Calculated properties

formula	system	method	remark	result
gas-phase reaction NbF₅ + PH₃ → Nb(PH₂)F₄ + HF	-	transition-state theory with Eckart tunneling on ωB97M-V//ωB97X-D3(BJ)	this method missed its lab check on rates	base-10 logarithm of the high-pressure-limit probability of reaction per collision at 100 °C -21.3; base-10 logarithm of the high-pressure-limit probability of reaction per collision at 200 °C -17.6; base-10 logarithm of the high-pressure-limit probability of reaction per collision at 300 °C -15.2; base-10 logarithm of the high-pressure-limit probability of reaction per collision at 400 °C -13.5
ligand-exchange pathway from HfI₄ + SiH(CH₃)₃ to HfHI₃ + SiI(CH₃)₃ in the gas phase	-	transition-state theory with Eckart tunneling on ωB97M-V//ωB97X-D3(BJ)	not checked against measurements	base-10 logarithm of the high-pressure-limit probability of reaction per collision at 100 °C -18.4; base-10 logarithm of the high-pressure-limit probability of reaction per collision at 200 °C -15.7; base-10 logarithm of the high-pressure-limit probability of reaction per collision at 300 °C -13.9; base-10 logarithm of the high-pressure-limit probability of reaction per collision at 400 °C -12.6
gas-phase reaction Al(CH₃)(OH)₂ + H₂O → Al(OH)₃ + CH₄	-	transition-state theory with Eckart tunneling on ωB97M-V//ωB97X-D3(BJ)	this method missed its lab check on rates	base-10 logarithm of the high-pressure-limit probability of reaction per collision at 100 °C -4.6; base-10 logarithm of the high-pressure-limit probability of reaction per collision at 200 °C -4.6; base-10 logarithm of the high-pressure-limit probability of reaction per collision at 300 °C -4.5; base-10 logarithm of the high-pressure-limit probability of reaction per collision at 400 °C -4.4
gas-phase addition of HF to MoO₂Br₂ to form MoO(OH)Br₂F	-	transition-state theory with Eckart tunneling on ωB97M-V//ωB97X-D3(BJ)	not checked against measurements; may be far slower at low pressure	base-10 logarithm of the high-pressure-limit probability of reaction per collision at 100 °C -12.3; base-10 logarithm of the high-pressure-limit probability of reaction per collision at 200 °C -10.7; base-10 logarithm of the high-pressure-limit probability of reaction per collision at 300 °C -9.6; base-10 logarithm of the high-pressure-limit probability of reaction per collision at 400 °C -8.8
gas-phase protolysis WH2Cp2 + CH3C(O)OH → WH2(CH3C(O)O)Cp + CpH	-	transition-state theory with Eckart tunneling on ωB97M-V//ωB97X-D3(BJ)	this method missed its lab check on rates	base-10 logarithm of the high-pressure-limit probability of reaction per collision at 100 °C -26.3; base-10 logarithm of the high-pressure-limit probability of reaction per collision at 200 °C -21.9; base-10 logarithm of the high-pressure-limit probability of reaction per collision at 300 °C -19.1; base-10 logarithm of the high-pressure-limit probability of reaction per collision at 400 °C -17.1
gas-phase protolysis NiCp2 + CH3SH → Ni(CH3S)Cp + CpH	-	transition-state theory with Eckart tunneling on ωB97M-V//ωB97X-D3(BJ)	this method missed its lab check on rates	base-10 logarithm of the high-pressure-limit probability of reaction per collision at 100 °C -15.0; base-10 logarithm of the high-pressure-limit probability of reaction per collision at 200 °C -12.8; base-10 logarithm of the high-pressure-limit probability of reaction per collision at 300 °C -11.3; base-10 logarithm of the high-pressure-limit probability of reaction per collision at 400 °C -10.2
the gas-phase ligand exchange SiBr4 + SiCl4 → SiBr3Cl + SiBrCl3	-	transition-state theory with Eckart tunneling on ωB97M-V//ωB97X-D3(BJ)	not checked against measurements	base-10 logarithm of the high-pressure-limit probability of reaction per collision at 100 °C -35.2; base-10 logarithm of the high-pressure-limit probability of reaction per collision at 200 °C -28.8; base-10 logarithm of the high-pressure-limit probability of reaction per collision at 300 °C -24.7; base-10 logarithm of the high-pressure-limit probability of reaction per collision at 400 °C -21.8
YCl₃ + SiCl₃ → YCl₂ + SiCl₄ (abstraction, gas phase)	-	transition-state theory with Eckart tunneling on ωB97M-V//ωB97X-D3(BJ)	not checked against measurements; in ωB97M-V at 300 °C it's limited by the products' separation, so only an upper bound; overstated, as the saddle lies below the reactants	base-10 logarithm of the high-pressure-limit probability of reaction per collision at 100 °C -8.3; base-10 logarithm of the high-pressure-limit probability of reaction per collision at 200 °C -6.7; base-10 logarithm of the high-pressure-limit probability of reaction per collision at 300 °C -5.6; base-10 logarithm of the high-pressure-limit probability of reaction per collision at 400 °C -4.9
ligand-exchange pathway from TiF₄ + GeH₄ to TiHF₃ + GeH₃F in the gas phase	-	transition-state theory with Eckart tunneling on ωB97M-V//ωB97X-D3(BJ)	not checked against measurements	base-10 logarithm of the high-pressure-limit probability of reaction per collision at 100 °C -22.4; base-10 logarithm of the high-pressure-limit probability of reaction per collision at 200 °C -18.3; base-10 logarithm of the high-pressure-limit probability of reaction per collision at 300 °C -15.6; base-10 logarithm of the high-pressure-limit probability of reaction per collision at 400 °C -13.7
gas-phase addition Mo((CH3)3CN)2Cl2 + SiH4 → MoH(SiH3NC(CH3)3)((CH3)3CN)Cl2	-	transition-state theory with Eckart tunneling on ωB97M-V//ωB97X-D3(BJ)	not checked against measurements; may be far slower at low pressure	base-10 logarithm of the high-pressure-limit probability of reaction per collision at 100 °C -16.8; base-10 logarithm of the high-pressure-limit probability of reaction per collision at 200 °C -14.4; base-10 logarithm of the high-pressure-limit probability of reaction per collision at 300 °C -12.7; base-10 logarithm of the high-pressure-limit probability of reaction per collision at 400 °C -11.6
the gas-phase protolysis SiHF3 + H2 → SiH2F2 + HF	-	transition-state theory with Eckart tunneling on ωB97M-V//ωB97X-D3(BJ)	this method missed its lab check on rates	base-10 logarithm of the high-pressure-limit probability of reaction per collision at 100 °C -38.2; base-10 logarithm of the high-pressure-limit probability of reaction per collision at 200 °C -30.8; base-10 logarithm of the high-pressure-limit probability of reaction per collision at 300 °C -25.9; base-10 logarithm of the high-pressure-limit probability of reaction per collision at 400 °C -22.4
gas-phase reaction TiClI₃ + HCl → TiCl₂I₂ + HI	-	transition-state theory with Eckart tunneling on ωB97M-V//ωB97X-D3(BJ)	this method missed its lab check on rates	base-10 logarithm of the high-pressure-limit probability of reaction per collision at 100 °C -11.9; base-10 logarithm of the high-pressure-limit probability of reaction per collision at 200 °C -10.0; base-10 logarithm of the high-pressure-limit probability of reaction per collision at 300 °C -8.8; base-10 logarithm of the high-pressure-limit probability of reaction per collision at 400 °C -7.9
gas-phase reaction SiCl₂(OH)₂ + H₂O → SiCl(OH)₃ + HCl	-	transition-state theory with Eckart tunneling on ωB97M-V//ωB97X-D3(BJ)	this method missed its lab check on rates; part of the path wasn't followed, so the barrier may be higher	base-10 logarithm of the high-pressure-limit probability of reaction per collision at 100 °C -12.4; base-10 logarithm of the high-pressure-limit probability of reaction per collision at 200 °C -10.9; base-10 logarithm of the high-pressure-limit probability of reaction per collision at 300 °C -9.9; base-10 logarithm of the high-pressure-limit probability of reaction per collision at 400 °C -9.2
gas-phase ligand exchange Ni(Me-amd)2 + AlH3 → NiH(Me-amd) + AlH2(Me-amd)	Me-amd: N,N'-dimethylacetamidinate	transition-state theory with Eckart tunneling on ωB97M-V//ωB97X-D3(BJ)	not checked against measurements; in ωB97M-V at 300 °C it's limited by collisions, so only an upper bound; needs a change of spin, so may be far slower; overstated, as the saddle lies below the reactants; the pair may be trapped as a complex	decadic logarithm of the limiting high-pressure reaction probability per collision for the S = 1 pathway at 100 °C 0.0; decadic logarithm of the limiting high-pressure reaction probability per collision for the S = 1 pathway at 200 °C 0.0; decadic logarithm of the limiting high-pressure reaction probability per collision for the S = 1 pathway at 300 °C 0.0; decadic logarithm of the limiting high-pressure reaction probability per collision for the S = 1 pathway at 400 °C 0.0
vapor-phase reaction of the amidinate Rh(Me-amd)(CO)₂ with PH₃ yielding RhH(Me-amd)(PH₂)(CO)₂	Me-amd: N,N'-dimethylacetamidinate	transition-state theory with Eckart tunneling on ωB97M-V//ωB97X-D3(BJ)	this method missed its lab check on rates; may be far slower at low pressure	base-10 logarithm of the high-pressure-limit probability of reaction per collision at 100 °C -13.7; base-10 logarithm of the high-pressure-limit probability of reaction per collision at 200 °C -11.7; base-10 logarithm of the high-pressure-limit probability of reaction per collision at 300 °C -10.4; base-10 logarithm of the high-pressure-limit probability of reaction per collision at 400 °C -9.5